Computed values

Task: estimate the r²SCAN result for B$_{2}$C$_{2}$Er [#127].
Answer: average volume of erbium atoms by Bader partitioning 13.6 Å³, average volume of boron atoms by Bader partitioning 3.5 Å³ and average volume of carbon atoms by Bader partitioning 14.4 Å³

Task: estimate the r²SCAN result for Ag$_{3}$Ca [#194].
Answer: ε″ (interband, 0.5 eV) 133, ε″ (interband, 0.75 eV) 52, ε″ (interband, 1 eV) 24, ε″ (interband, 1.25 eV) 13, ε″ (interband, 1.5 eV) 7.5 and ε″ (interband, 2 eV) 3.3

Q: What does r²SCAN+U give for monoclinic BaNi(SeO3)2 [#15]?
A: The site-resolved magnetic moment (Ni) is 1.65 μ_B.

Q: What does r²SCAN+U give for NiO$_{8}$S$_{2}$ [#146]?
A: The distance to the convex hull is 167 meV/atom and the theoretical density is 2.74 g/cc.

Q: What does r²SCAN give for Au$_{2}$Cu$_{4}$Ga [#65]?
A: The 3d orbital population per Cu atom (occupied states) is 9.8, the E$_{F}$-referenced center of mass of the occupied Cu 3d partial DOS is -2.98 eV, the 5d orbital population per Au atom (occupied states) is 9.7, the E$_{F}$-referenced center of mass of the occupied Au 5d partial DOS is -4.92 eV, the 4s orbital population per Ga atom (occupied states) is 1.4 and the E$_{F}$-referenced center of mass of the occupied Ga 4s partial DOS is -7.17 eV.

Q: What does r²SCAN give for GaPt$_{2}$Sc [#139]?
A: The ε″ (interband, 3 eV) is 15 and the ε″ (interband, 5 eV) is 10.

Task: estimate the r²SCAN result for La3Ta2N5S2 [I4/mmm].
Answer: S quadrupolar coupling constant C$_{Q}$ (absolute value) 3.52 MHz and max. NQR freq. (S) 1.76 MHz

Q: What does r²SCAN+rVV10 give for C$_{10}$H$_{6}$Cd$_{2}$Cl$_{4}$CuN$_{4}$O$_{4}$ [#15]?
A: The volume is 14.3 Å^3/atom.

Task: estimate the r²SCAN+rVV10 result for InScSe$_{2}$ [#166].
Answer: elastic shear modulus 28.5 GPa, E-modulus 71.2 GPa, Poisson's coefficient ν 0.25, theoretical density 5.27 g/cc, bulk modulus 47.8 GPa and universal elastic anisotropy index 0.68

Task: estimate the r²SCAN+rVV10 result for Br$_{6}$GaK$_{2}$Sb [#146].
Answer: distance to the convex hull 146 meV/atom, cohesive energy per atom 2.81 eV atom⁻¹, theoretical density 3.59 g/cc and ΔE$_{f}$ with SOC -1.151 eV atom⁻¹

Q: What does r²SCAN give for BaCuIn$_{2}$ [#63]?
A: The ε″ (interband, 0.5 eV) is 36, the ε″ (interband, 0.75 eV) is 24, the ε″ (interband, 1 eV) is 21, the ε″ (interband, 1.25 eV) is 18, the ε″ (interband, 1.5 eV) is 20 and the ε″ (interband, 2 eV) is 16.

Task: estimate the r²SCAN result for CuAg2ZnGa [Imm2].
Answer: average volume of copper atoms by Bader partitioning 13.7 Å³, average volume of silver atoms by Bader partitioning 17.4 Å³, average volume of zinc atoms by Bader partitioning 13.8 Å³ and average volume of gallium atoms by Bader partitioning 15.3 Å³

Q: What does r²SCAN+rVV10 give for FHgI [#11]?
A: The DOS effective mass m*$_{DOS}$ (holes) is 3.4 mₑ, the effective valence band density of states (300 K) is 1.6e+20 cm⁻³ and the energy separation between the two highest valence bands is 0.04 eV.

Task: estimate the r²SCAN result for RhRu$_{2}$Ti$_{3}$ [#123].
Answer: ε″ (interband, 3 eV) 28 and ε″ (interband, 5 eV) 14

Q: What does r²SCAN give for Cu$_{5}$Ni$_{5}$Y$_{2}$ [#47]?
A: The volume-normalised absorption cross-section of a small spherical particle in water over 400–700 nm is 18 μm²/μm³ and the volume-normalised absorption cross-section of a small spherical particle in water over 700–1350 nm is 4.4 μm²/μm³.

Task: estimate the r²SCAN result for Ag3Zn2Ga2 [C2/m].
Answer: ε″ (interband, 3 eV) 9.8 and ε″ (interband, 5 eV) 3.2